W (space group Im-3m), S on W's site; GGA-PBEsol (remark: this method missed its lab check); minimum principal component of the elastic dipole tensor (positive = expansive) -4.0 eV; median of the three elastic dipole tensor eigenvalues (positive when the crystal tends to expand) -3.4 eV; P1 (elastic dipole principal values ordered P1 ≥ P2 ≥ P3, positive for dilatation of the crystal) -3.4 eV
monoclinic HfO2 (space group P21/c), C on O's site next to C on O's site, in its lowest form at each charge; DD-r²SCAN (remark: the supercell may bias an open shell's anisotropy; not checked against measurements); lowest principal value of the elastic dipole tensor for q = +1, EF = E_VBM (positive = expansive) -2.2 eV; intermediate principal component of the defect elastic dipole in charge state +1, Fermi energy at the valence-band maximum, positive for a defect that expands the host 1.3 eV; maximum eigenvalue of the elastic dipole tensor Pij for q = +1 and EF = E_VBM (positive = expansive) 8.3 eV
alpha-GaN, Ta_i center, lowest-energy configuration for each charge state; r²SCAN (remark: the same atoms are lower as another defect; not checked against measurements); lowest principal value of the elastic dipole tensor for q = +2, EF = E_VBM (positive = expansive) 23.8 eV; intermediate principal component of the defect elastic dipole in charge state +2, Fermi energy at the valence-band maximum, positive for a defect that expands the host 29.9 eV; maximum eigenvalue of the elastic dipole tensor Pij for q = +2 and EF = E_VBM (positive = expansive) 32.4 eV
diamond cubic Si (space group Fd-3m, no. 227), Ta_i center, lowest-energy configuration for each charge state; DD-r²SCAN (remark: the spin is unsure); lowest principal value of the elastic dipole tensor for q = +1, EF = E_VBM (positive = expansive) 5.4 eV; intermediate principal component of the defect elastic dipole in charge state +1, Fermi energy at the valence-band maximum, positive for a defect that expands the host 5.4 eV; maximum eigenvalue of the elastic dipole tensor Pij for q = +1 and EF = E_VBM (positive = expansive) 5.7 eV
beta-Ga2O3 (space group C2/m), Cr on Ga's site, in its lowest form at each charge; r²SCAN (remark: the supercell may bias an open shell's anisotropy; not checked against measurements); lowest eigenvalue of the elastic dipole tensor in charge state 0 (positive for lattice expansion) -0.1 eV; intermediate eigenvalue of the elastic dipole tensor in charge state 0 (positive for lattice expansion) 0.3 eV; maximum eigenvalue of the elastic dipole tensor Pij for q = 0 (positive = expansive) 0.6 eV
low quartz (SiO2), Re_Si center, lowest-energy configuration for each charge state; DD-r²SCAN (remark: the supercell may bias an open shell's anisotropy; not checked against measurements); lowest principal value of the elastic dipole tensor for q = +2, EF = E_VBM (positive = expansive) -2.6 eV; intermediate principal component of the defect elastic dipole in charge state +2, Fermi energy at the valence-band maximum, positive for a defect that expands the host -1.6 eV; maximum eigenvalue of the elastic dipole tensor Pij for q = +2 and EF = E_VBM (positive = expansive) 4.1 eV
InGaZnO4 (indium gallium zinc oxide) (space group P2/m, no. 10), N_O–N_O center, ordered-cation model, ground-state structure for each q; HSE (remark: the supercell may bias an open shell's anisotropy; not checked against measurements); lowest principal value of the elastic dipole tensor for q = -1, EF = E_VBM (positive = expansive) 2.9 eV; intermediate principal component of the defect elastic dipole in charge state -1, Fermi energy at the valence-band maximum, positive for a defect that expands the host 4.3 eV; maximum eigenvalue of the elastic dipole tensor Pij for q = -1 and EF = E_VBM (positive = expansive) 6.1 eV
4H-SiC (space group P6_3mc, no. 186), Vac_C–Vac_C center, lowest-energy configuration for each charge state; DD-r²SCAN (remark: not checked against measurements); lowest principal value of the elastic dipole tensor for q = +2, EF = E_VBM (positive = expansive) -16.9 eV; intermediate principal component of the defect elastic dipole in charge state +2, Fermi energy at the valence-band maximum, positive for a defect that expands the host -5.7 eV; maximum eigenvalue of the elastic dipole tensor Pij for q = +2 and EF = E_VBM (positive = expansive) 14.5 eV
w-AlN, Mg_Al–Vac_N center, lowest-energy configuration for each charge state; HSE (remark: not checked against measurements); lowest eigenvalue of the elastic dipole tensor in charge state 0 (positive for lattice expansion) 2.3 eV; intermediate eigenvalue of the elastic dipole tensor in charge state 0 (positive for lattice expansion) 3.9 eV; maximum eigenvalue of the elastic dipole tensor Pij for q = 0 (positive = expansive) 4.6 eV
beta-Si3N4 (space group P6_3/m, no. 176), Se_N center, lowest-energy configuration for each charge state; DD-r²SCAN (remark: not checked against measurements); lowest principal value of the elastic dipole tensor for q = -3, EF = E_VBM (positive = expansive) -5.0 eV; intermediate principal component of the defect elastic dipole in charge state -3, Fermi energy at the valence-band maximum, positive for a defect that expands the host 2.2 eV; maximum eigenvalue of the elastic dipole tensor Pij for q = -3 and EF = E_VBM (positive = expansive) 25.8 eV
bixbyite In2O3 (space group Ia-3, no. 206), Cu_In center, lowest-energy configuration for each charge state; HSE (remark: the spin is unsure; the supercell may bias an open shell's anisotropy; not checked against measurements); lowest principal value of the elastic dipole tensor for q = +1, EF = E_VBM (positive = expansive) -8.3 eV; intermediate principal component of the defect elastic dipole in charge state +1, Fermi energy at the valence-band maximum, positive for a defect that expands the host -7.5 eV; maximum eigenvalue of the elastic dipole tensor Pij for q = +1 and EF = E_VBM (positive = expansive) -4.8 eV
B20 CoSi (space group P213), P on Si's site; RPBE (remark: not checked against measurements); minimum principal component of the elastic dipole tensor (positive = expansive) -2.3 eV; median of the three elastic dipole tensor eigenvalues (positive when the crystal tends to expand) -0.2 eV; P1 (elastic dipole principal values ordered P1 ≥ P2 ≥ P3, positive for dilatation of the crystal) -0.2 eV